First-principles data

AlSbSe4 (space group C2/m); HSE06 hybrid DFT; calculated band gap: 0.00 eV